Calculated properties

Task: estimate the r²SCAN + SOC result for n-type conduction in Bi2O(SO4)2 in P-1 (remark: The electrons are so heavy that they may hop rather than move in bands, which the calculation assumes).
Answer: maximum PF/τ at room temperature 2.2 ×10¹⁰ W/(m K² s), maximum PF/τ at 600 K 2.2 ×10¹⁰ W/(m K² s) and maximum PF/τ at 900 K 2.0 ×10¹⁰ W/(m K² s)

Task: estimate the HSE06 + SOC result for p-type conduction in Mg6Ge2Si in Immm.
Answer: maximum PF/τ at room temperature 16 ×10¹⁰ W/(m K² s), maximum PF/τ at 600 K 47 ×10¹⁰ W/(m K² s) and maximum PF/τ at 900 K 85 ×10¹⁰ W/(m K² s)

Q: What does r²SCAN + SOC give for electrons in tetragonal TlSe in I4/mcm (remark: The undoped crystal's own electrons and holes change the coefficient by 10 μV/K or more up to 10¹⁸ per cm³ at 300 K, up to 10¹⁹ at 600 K and up to 10²⁰ at 900 K, and the second set's often at heavier doping and lower temperature too. Those values hang on the gap, and on giving electrons and holes the same relaxation time. r2SCAN usually makes a gap too narrow. HSE06 gives these bands a gap of 0.44 eV)?
A: The maximum PF/τ at room temperature is 11 ×10¹⁰ W/(m K² s), the maximum PF/τ at 600 K is 32 ×10¹⁰ W/(m K² s) and the maximum PF/τ at 900 K is 53 ×10¹⁰ W/(m K² s).

Q: What does HSE06 + SOC give for n-type conduction in monoclinic ZnAs2?
A: The maximum PF/τ at room temperature is 8.8 ×10¹⁰ W/(m K² s), the maximum PF/τ at 600 K is 25 ×10¹⁰ W/(m K² s) and the maximum PF/τ at 900 K is 43 ×10¹⁰ W/(m K² s).

Q: What does r²SCAN + SOC give for n-type conduction in Nd4O4Se3 in Amm2?
A: The maximum PF/τ at room temperature is 17 ×10¹⁰ W/(m K² s), the maximum PF/τ at 600 K is 47 ×10¹⁰ W/(m K² s) and the maximum PF/τ at 900 K is 76 ×10¹⁰ W/(m K² s).

Q: What does HSE06 + SOC give for electrons in ZnInF3 in Cmcm?
A: The maximum PF/τ at room temperature is 82 ×10¹⁰ W/(m K² s), the maximum PF/τ at 600 K is 140 ×10¹⁰ W/(m K² s) and the maximum PF/τ at 900 K is 180 ×10¹⁰ W/(m K² s).

Task: estimate the r²SCAN + SOC result for n-type conduction in HgGa4P4Se in R3m.
Answer: maximum PF/τ at room temperature 16 ×10¹⁰ W/(m K² s), maximum PF/τ at 600 K 52 ×10¹⁰ W/(m K² s) and maximum PF/τ at 900 K 94 ×10¹⁰ W/(m K² s)

Task: estimate the r²SCAN + SOC result for holes in BiGaO3 in P4mm.
Answer: maximum PF/τ at room temperature 12 ×10¹⁰ W/(m K² s), maximum PF/τ at 600 K 35 ×10¹⁰ W/(m K² s) and maximum PF/τ at 900 K 59 ×10¹⁰ W/(m K² s)

Task: estimate the r²SCAN + SOC result for p-type conduction in Sr4SbAsO in I4mm.
Answer: maximum PF/τ at room temperature 5.8 ×10¹⁰ W/(m K² s), maximum PF/τ at 600 K 14 ×10¹⁰ W/(m K² s) and maximum PF/τ at 900 K 22 ×10¹⁰ W/(m K² s)

Q: What does HSE06 + SOC give for p-type conduction in La2HfN2Se2 in I4/mmm?
A: The (PF/τ)_max (300 K, abs(S) ≥ 100 μV/K) is 3.2 ×10¹⁰ W/(m K² s).

Q: What does HSE06 + SOC give for n-type conduction in TiCoAs in Pnma?
A: The maximum PF/τ at room temperature is 4.4 ×10¹⁰ W/(m K² s), the maximum PF/τ at 600 K is 8.9 ×10¹⁰ W/(m K² s) and the maximum PF/τ at 900 K is 8.9 ×10¹⁰ W/(m K² s).

Task: estimate the r²SCAN + SOC result for n-type conduction in Sr2LaTaN4 in Pmn21.
Answer: maximum PF/τ at room temperature 7.0 ×10¹⁰ W/(m K² s), maximum PF/τ at 600 K 18 ×10¹⁰ W/(m K² s) and maximum PF/τ at 900 K 29 ×10¹⁰ W/(m K² s)

Task: estimate the HSE06 + SOC result for n-type conduction in CdGeN2 in Pna21.
Answer: maximum PF/τ at room temperature 1.7 ×10¹⁰ W/(m K² s), maximum PF/τ at 600 K 4.8 ×10¹⁰ W/(m K² s) and maximum PF/τ at 900 K 8.6 ×10¹⁰ W/(m K² s)

Q: What does r²SCAN + SOC give for p-type conduction in Cs2PoBr6 in Fm-3m?
A: The maximum PF/τ at room temperature is 16 ×10¹⁰ W/(m K² s), the maximum PF/τ at 600 K is 20 ×10¹⁰ W/(m K² s) and the maximum PF/τ at 900 K is 22 ×10¹⁰ W/(m K² s).

Q: What does HSE06 + SOC give for p-type conduction in Ta9VO25 in I-4 (remark: The holes are so heavy that they may hop rather than move in bands, which the calculation assumes)?
A: The maximum PF/τ at room temperature is 3.5 ×10¹⁰ W/(m K² s), the maximum PF/τ at 600 K is 8.0 ×10¹⁰ W/(m K² s) and the maximum PF/τ at 900 K is 11 ×10¹⁰ W/(m K² s).

Q: What does r²SCAN+U + SOC give for p-type conduction in CoInTeO6 in P312?
A: The maximum PF/τ at room temperature is 19 ×10¹⁰ W/(m K² s), the maximum PF/τ at 600 K is 32 ×10¹⁰ W/(m K² s) and the maximum PF/τ at 900 K is 34 ×10¹⁰ W/(m K² s).